Crystal; System; Theory; Remark; Transition level above valence band of InAs (-1/-3) [eV]; Transition level above valence band of InAs (-2/-3) [eV]
near-interfacial As vacancy in the Al2O3/InAs(001) heterostructure (In-terminated substrate); 5.1 Å from interface 1 toward the InAs bulk, top cation-terminated (001) InAs/Al2O3 boundary, bonds to 4 In; TASK; "one site in one model; one charge is only metastable; the defect moves or rebonds away from this site; the same calculation in HSE06 missed its lab check"; 1.01; 0.86